Calculated properties

Calculations on an O atom (bonded to 4 Zn; 2.90 Å from the defect) at interstitial H (charge -1; as a hydroxyl; nearest metals Zn at 2.4 Å, Zn at 2.5 Å, Zn at 2.6 Å, Zn at 2.6 Å and Zn at 2.8 Å) in amorphous Ga-Zn oxide (Ga:Zn = 1:5) with r²SCAN (remark: not checked against measurements; a learned potential made the glass; it may ionize in a larger cell; metals trap two of the electrons, and in HSE06 such forms are almost never as stable as charge +1; includes a lasting rearrangement of the glass; without the cell's charged background, about 0.2 eV higher per unit of positive charge; with the core hole its sign may differ) yield an initial-state O 1s binding-energy shift (relative to its element's mean in the defect-free film) of -0.07 eV and an initial-state O 1s binding-energy shift (relative to the same atom without the defect) of 0.04 eV.
Calculations on an O atom (bonded to 1 Ga and 3 Zn; 2.97 Å from the defect) at an O vacancy (charge +2; the missing O was bonded to 2 In and 1 Ga; nearest metals Ga at 1.8 Å, In at 2.4 Å, In at 2.6 Å, Zn at 3.2 Å and In at 3.5 Å) in In-Ga-Zn oxide (amorphous, 5:1:6 metal atomic ratio) with r²SCAN (remark: not checked against measurements; a learned potential made the glass; without the cell's charged background, about 0.2 eV higher per unit of positive charge; with the core hole its sign may differ) yield an initial-state O 1s binding-energy shift (relative to its element's mean in the defect-free film) of 0.73 eV and an initial-state O 1s binding-energy shift (relative to the same atom without the defect) of 0.09 eV.
With r²SCAN, we obtain for an O atom (of a hydroxyl; neighbours Zn at 1.98 Å (which has 4 O), In at 2.23 Å (6 O); H at 0.980 Å; 0.98 Å from the defect) at interstitial H (charge -1; as a hydroxyl; nearest metals Zn at 2.4 Å, Zn at 2.5 Å, In at 2.7 Å, In at 3.0 Å and Zn at 3.1 Å) in In-Ga-Zn oxide (amorphous, 5:1:3 metal atomic ratio) (remark: not checked against measurements; a learned potential made the glass; it may ionize in a larger cell; metals trap two of the electrons, and in HSE06 such forms are almost never as stable as charge +1; without the cell's charged background, about 0.2 eV higher per unit of positive charge; with the core hole its sign may differ) an initial-state O 1s binding-energy shift (relative to its element's mean in the defect-free film) of 0.24 eV and an initial-state O 1s binding-energy shift (relative to the same atom without the defect) of 0.54 eV.
With r²SCAN, we obtain for an O atom (bonded to 2 In and 2 Zn; 3.37 Å from the defect) at an O vacancy (charge 0; the missing O was bonded to 1 Ga and 2 Zn; nearest metals Ga at 1.4 Å, Zn at 1.5 Å, Zn at 2.1 Å, Zn at 3.1 Å and In at 3.5 Å) in In-Ga-Zn oxide (amorphous, 2:1:3 metal atomic ratio) (remark: not checked against measurements; a learned potential made the glass; with the core hole its sign may differ) an initial-state O 1s binding-energy shift (relative to its element's mean in the defect-free film) of 0.42 eV and an initial-state O 1s binding-energy shift (relative to the same atom without the defect) of 0.05 eV.
Calculations on an O atom (bonded to 2 In and 2 Zn; 2.97 Å from the defect) at an O vacancy (charge +2; the missing O was bonded to 3 In; nearest metals In at 2.4 Å, In at 2.5 Å, In at 3.0 Å, Zn at 3.1 Å and In at 3.2 Å) in In-Ga-Zn oxide (amorphous, 3:1:1 metal atomic ratio) with r²SCAN (remark: not checked against measurements; a learned potential made the glass; without the cell's charged background, about 0.2 eV higher per unit of positive charge; with the core hole its sign may differ) yield an initial-state O 1s binding-energy shift (relative to its element's mean in the defect-free film) of 0.20 eV and an initial-state O 1s binding-energy shift (relative to the same atom without the defect) of 0.26 eV.
With r²SCAN, we obtain for an O atom (bonded to 2 In, 1 Ga and 1 Zn; 3.67 Å from the defect) at interstitial H (charge +1; as a hydroxyl; nearest metals Ga at 2.3 Å, Ga at 2.4 Å, Ga at 2.7 Å, Ga at 3.0 Å and Ga at 3.0 Å) in In-Ga-Zn oxide (amorphous, 1:4:1 metal atomic ratio) (remark: not checked against measurements; a learned potential made the glass; without the cell's charged background, about 0.2 eV higher per unit of positive charge; with the core hole its sign may differ) an initial-state O 1s binding-energy shift (relative to its element's mean in the defect-free film) of 0.29 eV and an initial-state O 1s binding-energy shift (relative to the same atom without the defect) of 0.00 eV.
Calculations on an O atom (bonded to 1 In and 3 Zn; 2.65 Å from the defect) at an O vacancy holding one H (charge +1; as H on metal; the missing O was bonded to 1 In and 3 Zn; nearest metals Zn at 1.7 Å, Zn at 2.0 Å, Zn at 2.3 Å, In at 2.8 Å and In at 3.1 Å) in amorphous In-Zn mixed oxide with a molar In-to-Zn ratio of 1:2 with r²SCAN (remark: not checked against measurements; a learned potential made the glass; includes a lasting rearrangement of the glass; without the cell's charged background, about 0.2 eV higher per unit of positive charge; with the core hole its sign may differ) yield an initial-state O 1s binding-energy shift (relative to its element's mean in the defect-free film) of 0.24 eV and an initial-state O 1s binding-energy shift (relative to the same atom without the defect) of 0.14 eV.
Calculations on an O atom (bonded to 2 Ga and 1 Zn; 3.30 Å from the defect) at an O vacancy with one H 2.4 Å away (charge -1; as H on metal; the missing O was bonded to 1 Ga and 2 Zn; the metals nearest to the vacant site are Ga at 1.4 Å, Zn at 1.6 Å, Zn at 1.7 Å, Ga at 3.3 Å and Ga at 3.4 Å) in amorphous Ga-Zn oxide (Ga:Zn = 1:1) with r²SCAN (remark: not checked against measurements; a learned potential made the glass; metals trap two of the electrons; without the cell's charged background, about 0.2 eV higher per unit of positive charge; with the core hole its sign may differ) yield an initial-state O 1s binding-energy shift (relative to its element's mean in the defect-free film) of -0.09 eV and an initial-state O 1s binding-energy shift (relative to the same atom without the defect) of -0.08 eV.
With r²SCAN, we obtain for an O atom (bonded to 2 Ga and 1 Zn; 2.73 Å from the defect) at interstitial H (charge +1; as a hydroxyl; nearest metals Ga at 2.4 Å, Zn at 2.5 Å, Zn at 2.6 Å, Ga at 2.8 Å and Ga at 3.1 Å) in amorphous Ga-Zn mixed oxide with a molar Ga-to-Zn ratio of 2:1 (remark: not checked against measurements; a learned potential made the glass; without the cell's charged background, about 0.2 eV higher per unit of positive charge; with the core hole its sign may differ) an initial-state O 1s binding-energy shift (relative to its element's mean in the defect-free film) of -0.02 eV and an initial-state O 1s binding-energy shift (relative to the same atom without the defect) of 0.13 eV.
Calculations on an O atom (bonded to 3 In and 1 Zn; 3.17 Å from the defect) at interstitial H (charge +1; as a hydroxyl; nearest metals In at 2.6 Å, Zn at 2.6 Å, In at 2.7 Å, In at 2.7 Å and In at 3.0 Å) in amorphous In-Zn oxide (In:Zn = 2:1) with r²SCAN (remark: not checked against measurements; a learned potential made the glass; includes a lasting rearrangement of the glass; without the cell's charged background, about 0.2 eV higher per unit of positive charge; with the core hole its sign may differ) yield an initial-state O 1s binding-energy shift (relative to its element's mean in the defect-free film) of 0.29 eV and an initial-state O 1s binding-energy shift (relative to the same atom without the defect) of -0.21 eV.
Calculations on an O atom (bonded to 1 Ga and 2 Zn; 3.86 Å from the defect) at an O vacancy (charge 0; the missing O was bonded to 3 Zn; nearest metals Zn at 1.6 Å, Zn at 1.7 Å, Zn at 2.1 Å, Zn at 3.0 Å and Zn at 3.0 Å) in In-Ga-Zn oxide (amorphous, 1:1:4 metal atomic ratio) with r²SCAN (remark: not checked against measurements; a learned potential made the glass; with the core hole its sign may differ) yield an initial-state O 1s binding-energy shift (relative to its element's mean in the defect-free film) of -0.31 eV and an initial-state O 1s binding-energy shift (relative to the same atom without the defect) of -0.03 eV.
Calculations on an O atom (bonded to 3 Ga; 2.83 Å from the defect) at an O vacancy holding two H (charge +2; as one H on metal and a hydroxyl; the missing O was bonded to 3 Ga; nearest metals Ga at 1.8 Å, Ga at 1.8 Å, Ga at 2.5 Å, Ga at 3.3 Å and Ga at 3.4 Å) in amorphous Ga-Zn mixed oxide with a molar Ga-to-Zn ratio of 5:1 with r²SCAN (remark: not checked against measurements; a learned potential made the glass; without the cell's charged background, about 0.2 eV higher per unit of positive charge; with the core hole its sign may differ) yield an initial-state O 1s binding-energy shift (relative to its element's mean in the defect-free film) of 1.06 eV and an initial-state O 1s binding-energy shift (relative to the same atom without the defect) of 0.22 eV.
Calculations on an O atom (bonded to 1 In and 3 Zn; 3.87 Å from the defect) at interstitial H (charge -1; as H on metal; nearest metals Zn at 1.6 Å, Zn at 1.7 Å, Zn at 2.7 Å, In at 2.9 Å and Zn at 3.2 Å) in amorphous In-Zn oxide (In:Zn = 1:3) with r²SCAN (remark: not checked against measurements; a learned potential made the glass; usually not the lowest form at this charge; includes a lasting rearrangement of the glass; without the cell's charged background, about 0.2 eV higher per unit of positive charge; with the core hole its sign may differ) yield an initial-state O 1s binding-energy shift (relative to its element's mean in the defect-free film) of -0.18 eV and an initial-state O 1s binding-energy shift (relative to the same atom without the defect) of -0.03 eV.
With r²SCAN, we obtain for an O atom (of a hydroxyl; neighbours Ga at 1.94 Å (which has 4 O), Ga at 2.04 Å (6 O), In at 2.46 Å (3 O); H at 0.982 Å; 0.98 Å from the defect) at interstitial H (charge -1; as a hydroxyl; nearest metals Ga at 2.5 Å, Ga at 2.6 Å, In at 2.9 Å, In at 3.1 Å and Ga at 3.3 Å) in amorphous In-Ga oxide (In:Ga = 1:2) (remark: not checked against measurements; a learned potential made the glass; it may ionize in a larger cell; metals trap two of the electrons, and in HSE06 such forms are almost never as stable as charge +1; without the cell's charged background, about 0.2 eV higher per unit of positive charge; with the core hole its sign may differ) an initial-state O 1s binding-energy shift (relative to its element's mean in the defect-free film) of 1.25 eV and an initial-state O 1s binding-energy shift (relative to the same atom without the defect) of 1.34 eV.
Calculations on an O atom (bonded to 3 In and 1 Ga; 3.40 Å from the defect) at interstitial H (charge -1; as a hydroxyl; nearest metals Ga at 2.5 Å, Ga at 2.6 Å, Ga at 2.6 Å, In at 2.8 Å and In at 2.8 Å) in In-Ga-Zn oxide (amorphous, 3:2:1 metal atomic ratio) with r²SCAN (remark: not checked against measurements; a learned potential made the glass; it may ionize in a larger cell; metals trap two of the electrons, and in HSE06 such forms are almost never as stable as charge +1; includes a lasting rearrangement of the glass; without the cell's charged background, about 0.2 eV higher per unit of positive charge; with the core hole its sign may differ) yield an initial-state O 1s binding-energy shift (relative to its element's mean in the defect-free film) of 0.23 eV and an initial-state O 1s binding-energy shift (relative to the same atom without the defect) of 0.33 eV.
With r²SCAN, we obtain for an O atom (bonded to 2 In and 1 Ga; 3.08 Å from the defect) at interstitial H (charge -1; as a hydroxyl; nearest metals Ga at 2.3 Å, Ga at 2.5 Å, In at 2.5 Å, In at 3.2 Å and In at 3.2 Å) in amorphous In-Ga mixed oxide with a molar In-to-Ga ratio of 1:1 (remark: not checked against measurements; a learned potential made the glass; metals trap two of the electrons, and in HSE06 such forms are almost never as stable as charge +1; includes a lasting rearrangement of the glass; without the cell's charged background, about 0.2 eV higher per unit of positive charge; with the core hole its sign may differ) an initial-state O 1s binding-energy shift (relative to its element's mean in the defect-free film) of -0.16 eV and an initial-state O 1s binding-energy shift (relative to the same atom without the defect) of -0.17 eV.
Calculations on an O atom (bonded to 2 In and 1 Ga; 3.64 Å from the defect) at an O vacancy holding two H (charge 0; as two H on metals; the missing O was bonded to 2 In and 2 Ga; nearest metals Ga at 1.8 Å, In at 2.3 Å, Ga at 2.5 Å, In at 2.6 Å and Ga at 3.5 Å) in amorphous In-Ga mixed oxide with a molar In-to-Ga ratio of 3:1 with r²SCAN (remark: not checked against measurements; a learned potential made the glass; with the core hole its sign may differ) yield an initial-state O 1s binding-energy shift (relative to its element's mean in the defect-free film) of 0.12 eV and an initial-state O 1s binding-energy shift (relative to the same atom without the defect) of 0.19 eV.
Calculations on an O atom (bonded to 4 In; 3.52 Å from the defect) at an O vacancy holding one H (charge +1; as H on metal; the missing O was bonded to 1 In and 2 Ga; nearest metals Ga at 1.7 Å, Ga at 2.2 Å, In at 2.3 Å, In at 3.0 Å and Zn at 3.4 Å) in In-Ga-Zn oxide (amorphous, 2:1:1 metal atomic ratio) with r²SCAN (remark: not checked against measurements; a learned potential made the glass; without the cell's charged background, about 0.2 eV higher per unit of positive charge; with the core hole its sign may differ) yield an initial-state O 1s binding-energy shift (relative to its element's mean in the defect-free film) of 0.18 eV and an initial-state O 1s binding-energy shift (relative to the same atom without the defect) of -0.08 eV.
With r²SCAN, we obtain for an O atom (bonded to 1 In, 1 Ga and 1 Zn; 2.67 Å from the defect) at interstitial H (charge +1; as a hydroxyl; nearest metals In at 2.5 Å, Zn at 2.5 Å, In at 2.6 Å, In at 2.8 Å and In at 3.0 Å) in amorphous In-Ga-Zn oxide (In:Ga:Zn = 4:1:1) (remark: not checked against measurements; a learned potential made the glass; without the cell's charged background, about 0.2 eV higher per unit of positive charge; with the core hole its sign may differ) an initial-state O 1s binding-energy shift (relative to its element's mean in the defect-free film) of -0.21 eV and an initial-state O 1s binding-energy shift (relative to the same atom without the defect) of -0.02 eV.
With r²SCAN, we obtain for an O atom (bonded to 1 Ga and 3 Zn; 3.38 Å from the defect) at interstitial H (charge +1; as a hydroxyl; nearest metals Ga at 2.5 Å, Ga at 2.6 Å, Ga at 2.6 Å, Zn at 2.7 Å and In at 2.8 Å) in In-Ga-Zn oxide (amorphous, 2:3:1 metal atomic ratio) (remark: not checked against measurements; a learned potential made the glass; without the cell's charged background, about 0.2 eV higher per unit of positive charge; with the core hole its sign may differ) an initial-state O 1s binding-energy shift (relative to its element's mean in the defect-free film) of 0.50 eV and an initial-state O 1s binding-energy shift (relative to the same atom without the defect) of 0.07 eV.
With r²SCAN, we obtain for an O atom (bonded to 1 In and 2 Ga; 1.79 Å from the defect) at interstitial H (charge -1; as a hydroxyl; nearest metals Ga at 2.4 Å, In at 2.6 Å, Ga at 2.7 Å, Ga at 2.9 Å and Ga at 2.9 Å) in amorphous In-Ga mixed oxide with a molar In-to-Ga ratio of 1:5 (remark: not checked against measurements; a learned potential made the glass; metals trap two of the electrons, and in HSE06 such forms are almost never as stable as charge +1; without the cell's charged background, about 0.2 eV higher per unit of positive charge; with the core hole its sign may differ) an initial-state O 1s binding-energy shift (relative to its element's mean in the defect-free film) of -0.27 eV and an initial-state O 1s binding-energy shift (relative to the same atom without the defect) of 0.14 eV.
With r²SCAN, we obtain for an O atom (neighbours Zn at 1.88 Å (which has 3 O), Ga at 1.94 Å (4 O), Zn at 2.04 Å (4 O), Zn at 2.22 Å (4 O); 2.75 Å from the defect) at an O vacancy (charge +2; the missing O was bonded to 4 Zn; nearest metals Zn at 2.1 Å, Zn at 2.6 Å, Zn at 2.8 Å, Zn at 2.9 Å and Ga at 3.5 Å) in In-Ga-Zn oxide (amorphous, 1:3:6 metal atomic ratio) (remark: not checked against measurements; a learned potential made the glass; without the cell's charged background, about 0.2 eV higher per unit of positive charge; with the core hole its sign may differ) an initial-state O 1s binding-energy shift (relative to its element's mean in the defect-free film) of 1.09 eV and an initial-state O 1s binding-energy shift (relative to the same atom without the defect) of 1.19 eV.
Calculations on an O atom (bonded to 1 In and 2 Ga; 2.86 Å from the defect) at an O vacancy with one H 3.2 Å away (charge -1; as H on metal; the missing O was bonded to 3 In and 1 Ga; the metals nearest to the vacant site are Zn at 1.4 Å, In at 1.8 Å, In at 2.3 Å, Ga at 3.0 Å and Ga at 3.5 Å) in InGaZnO4 (amorphous, low density, 5.53 g/cm³) with r²SCAN (remark: not checked against measurements; a learned potential made the glass; metals trap two of the electrons, and in HSE06 such forms are almost never as stable as charge +1; includes a lasting rearrangement of the glass; without the cell's charged background, about 0.2 eV higher per unit of positive charge; with the core hole its sign may differ) yield an initial-state O 1s binding-energy shift (relative to its element's mean in the defect-free film) of 0.87 eV and an initial-state O 1s binding-energy shift (relative to the same atom without the defect) of 0.28 eV.
Calculations on an O atom (bonded to 3 In; 2.95 Å from the defect) at an O vacancy holding one H (charge +1; as H on metal; the missing O was bonded to 2 In and 1 Ga; nearest metals Ga at 1.9 Å, In at 2.1 Å, In at 2.7 Å, In at 3.3 Å and In at 3.5 Å) in amorphous In-Ga mixed oxide with a molar In-to-Ga ratio of 2:1 with r²SCAN (remark: not checked against measurements; a learned potential made the glass; without the cell's charged background, about 0.2 eV higher per unit of positive charge; with the core hole its sign may differ) yield an initial-state O 1s binding-energy shift (relative to its element's mean in the defect-free film) of 0.11 eV and an initial-state O 1s binding-energy shift (relative to the same atom without the defect) of 0.20 eV.